First-principles data

Si dangling bond with N_3 back-bonding and an added Br, near the Si3N4/GaN interface on the polar faces, Si3N4/GaN interface #2 (N-polar, (000-1)), 1.0 Å on the amorphous Si3N4 side; HSE06 hybrid DFT (remark: one site in one model; the defect moves or rebonds away from this site; this method missed its lab check); isotropic 14N hyperfine splitting constant of the atom bearing the most spin density, in the +1 charge state: 48.9 MHz
diamond cubic Si in Fd-3m, Te on Si's site, neutral, 1e20 defects/cm³; HSE06 (partly with r²SCAN force constants) + T-matrix and Boltzmann transport (remark: the same calculation in r2SCAN missed its lab check; rough, as its electronic state depends on the k-points; the force constants are rough); lattice thermal conductivity at 300 K with defect scattering from the mass difference only: 76.8 W/mK; κ_lat at 300 K with the defect modeled as a pure force-constant perturbation: 84.4 W/mK
surface reaction CH3C(CH3)NCCH2(a) → CH3CCH3(a) + CH2CN(a) on NiSi(010) terminated by both Ni and Si atoms (cell with b < a < c); rev-vdW-DF2 (remark: this method missed its lab check); activation energy (E_a) relative to the adsorbed reactant state: 1.22 eV
diamond (carbon), fluorine at an interstitial site, net charge -1 e; DFT (PBEsol) (remark: from a small supercell, whose images affect the defect strongly; rough, as an atom is too loosely held to be harmonic); minimum principal value of the onsite force-constant tensor Φ_ii of the fluorine atom: 4.4 eV/Å²; middle eigenvalue of the on-site force-constant matrix of F: 6.1 eV/Å²; F self-force constant along the stiffest principal axis: 70.3 eV/Å²